{"formula": "MnAu8Al2", "sg": "P-1", "xc": "r2SCAN meta-GGA", "C45 [GPa]": -0.9, "C46 [GPa]": -4.5, "C56 [GPa]": 3.4}